{"formula": "In2O3 in the amorphous phase", "case": "In atom (bonded to 6 O at 2.10 to 2.30 Å) (the lower in coupling of 2 such), quenched sample no. 1, free of defects", "xc": "r2SCAN with semicore states", "remark": "such values missed their lab check, which had only other elements; a learned potential made the glass", "¹¹⁵In C_Q [MHz]": -231}
{"formula": "α-quartz SiO2(0001) with 9.7 geminal silanols per nm²", "case": "O atom (bonded to Mo) of intact adsorbed MoOCl4, coverage 0.70 per nm²", "xc": "HSE06 ΔSCF on r2SCAN+rVV10 geometries", "remark": "not checked against measurements; less sure, as electrons probably drifted into a level that the hole pulls down", "EB(O 1s) − EB(O 1s, O bonded to Mo in MoOCl4 gas) [eV]": -0.94}